Simulation summary

β-Si$_3$N$_4$, complex of a magnesium-for-silicon substitution and hydrogen in an interstitial position, spin-polarized, total moment 1 μB at charge state -2 and 0 μB at charge state -3 / HSE06 + one-dimensional multiphonon theory (remark: one charge is never the lowest (negative U); it has rearranged away from the named sites; the pair isn't bound at some charges; one vibration describes it poorly; the repulsion is overstated; depends on where the coupling is taken; such values missed their lab check badly, and real capture can be far faster) / electron-capture cross section of the -2 charge state at 300 K, direct multiphonon process: 1.9e-20 cm² / electron-capture cross section of the -2 charge state at 150 K, direct multiphonon process: 5.6e-22 cm² / electron-capture cross section of the -2 charge state at 450 K, direct multiphonon process: 1e-19 cm² / electron capture coefficient C$_n$ at 300 K by direct multiphonon capture, initial charge state -2: 2.6e-13 cm³/s / E$_σ$ for electron capture near 300 K, initial charge state q = -2: 0.12 eV
monoclinic Ga$_2$O$_3$, complex of a beryllium-for-gallium substitution and a vacancy on the oxygen sublattice, Ga site with 6 O neighbours at a mean 2.00 Å and O site with 3 Ga neighbours at a mean 1.87 Å, magnetic moment 1 μ_B at q = 0 and 0 μ_B at q = -1, metastable configuration at q = 0 / r2SCAN + one-dimensional multiphonon theory with HSE06 coupling (remark: one charge is never the lowest (negative U); such values missed their lab check badly, and real capture can be far faster) / electron-capture cross section of the 0 charge state at 300 K, direct multiphonon process: 1e-13 cm²
2H-AlN, lithium-for-aluminum substitution, spin-polarized, total moment 1 μB at charge state -1 and 0 μB at charge state -2 / HSE06 + one-dimensional multiphonon theory (remark: from an extrapolated curve; other routes probably dominate; such values missed their lab check badly, and real capture can be far faster) / σ$_p$(T = 300 K) for direct multiphonon capture of a hole at a defect of charge -2: 1.5e-15 cm² / σ$_p$(T = 150 K) for direct multiphonon capture of a hole at a defect of charge -2: 2.3e-15 cm² / σ$_p$(T = 450 K) for direct multiphonon capture of a hole at a defect of charge -2: 1.8e-15 cm² / hole capture coefficient C$_p$ at 300 K by direct multiphonon capture, initial charge state -2: 1.4e-08 cm³/s / E$_a$(σ$_p$) near 300 K, q = -2 before capture: 0.00 eV
zinc-blende InP, osmium-for-indium substitution, spin-polarized, total moment 0 μB at charge state +1 and 1 μB at charge state 0 / r2SCAN + one-dimensional multiphonon theory with HSE06 coupling (remark: other routes probably dominate; such values missed their lab check badly, and real capture can be far faster) / σ$_p$(T = 300 K) for direct multiphonon capture of a hole at a defect of charge 0: 3.3e-23 cm²
monoclinic ZrO2 [P21/c], interstitial N, net spin 0 μB at charge -1 and 1 μB at charge -2 / HSE06 + one-dimensional multiphonon theory (remark: a lower electronic state was found; one charge is never the lowest (negative U); one vibration describes it poorly; the host also self-traps holes; other routes probably dominate; such values missed their lab check badly, and real capture can be far faster) / σ$_p$(T = 300 K) for direct multiphonon capture of a hole at a defect of charge -2: 1e-21 cm² / σ$_p$(T = 150 K) for direct multiphonon capture of a hole at a defect of charge -2: 4.6e-22 cm² / σ$_p$(T = 450 K) for direct multiphonon capture of a hole at a defect of charge -2: 3.4e-21 cm² / hole capture coefficient C$_p$ at 300 K by direct multiphonon capture, initial charge state -2: 6.7e-15 cm³/s / E$_a$(σ$_p$) near 300 K, q = -2 before capture: 0.06 eV
hexagonal GeO$_2$, yttrium-for-germanium substitution, spin-polarized, total moment 2 μB at charge state +1 and 1 μB at charge state 0 / HISS + one-dimensional multiphonon theory with HSE06 coupling (remark: it has rearranged away from the named sites; the same atoms are lower as another defect; the spin is unsure; a real capture probably passes through an excited state; one vibration describes it poorly; from an extrapolated curve; near or past the s-wave limit, so it only shows fast capture; such values missed their lab check badly, and real capture can be far faster) / σ$_p$(T = 300 K) for direct multiphonon capture of a hole at a defect of charge 0: 5e-15 cm²
α-GaN, complex of a magnesium-for-gallium substitution and a vacancy on the nitrogen sublattice, spin-polarized, total moment 0 μB at charge state +2 and 1 μB at charge state +1 / DD-r2SCAN + one-dimensional multiphonon theory with HSE06 coupling (remark: one charge is never the lowest (negative U); such values missed their lab check badly, and real capture can be far faster) / σ$_p$(T = 300 K) for direct multiphonon capture of a hole at a defect of charge +1: 1e-17 cm²
zincite (ZnO), iridium-for-zinc substitution, spin-polarized, total moment 0 μB at charge state +3 and 1 μB at charge state +2 / DD-r2SCAN + one-dimensional multiphonon theory with HSE06 coupling (remark: the repulsion is overstated; such values missed their lab check badly, and real capture can be far faster) / σ$_p$(T = 300 K) for direct multiphonon capture of a hole at a defect of charge +2: 7e-20 cm²
InGaZnO4 [P2/m], N on O's site next to Sn on In's site, with its cations ordered, on the In site with 6 O neighbours at a mean 2.19 Å and the O site with 3 In + 1 Zn neighbours at a mean 2.12 Å, net spin 2 μB at charge +2 and 1 μB at charge +1, in a metastable form at charge +1 / HISS + one-dimensional multiphonon theory with HSE06 coupling (remark: one charge is never the lowest (negative U); the pair isn't bound at some charges; from an extrapolated curve; other routes probably dominate; depends on where the coupling is taken; such values missed their lab check badly, and real capture can be far faster) / electron-capture cross section of the +2 charge state at 300 K, direct multiphonon process: 2.9e-21 cm²
zinc-blende GaAs, molybdenum in an interstitial position, spin-polarized, total moment 2 μB at charge state +2 and 1 μB at charge state +1 / DD-r2SCAN + one-dimensional multiphonon theory with HSE06 coupling (remark: from an extrapolated curve; such values missed their lab check badly, and real capture can be far faster) / σ$_p$(T = 300 K) for direct multiphonon capture of a hole at a defect of charge +1: 2.3e-16 cm²
diamond cubic Si [Fd$\bar{3}$m], complex of bismuth on a lattice site and carbon on a lattice site, spin-polarized, total moment 0 μB at charge state +1 and 1 μB at charge state 0 / HISS + one-dimensional multiphonon theory with HSE06 coupling (remark: depends on where the coupling is taken; such values missed their lab check badly, and real capture can be far faster) / σ$_p$(T = 300 K) for direct multiphonon capture of a hole at a defect of charge 0: 2.7e-18 cm²
HfO2 [Pca21], C on O's site, on the O site with 4 Hf neighbours at a mean 2.18 Å, net spin 0 μB at charge +4 and 1 μB at charge +3, in a metastable form at charge +3 / r2SCAN + one-dimensional multiphonon theory with HSE06 coupling (remark: it has rearranged away from the named sites; from an extrapolated curve; near or past the s-wave limit, so it only shows fast capture; such values missed their lab check badly, and real capture can be far faster) / electron-capture cross section of the +4 charge state at 300 K, direct multiphonon process: 7.6e-13 cm²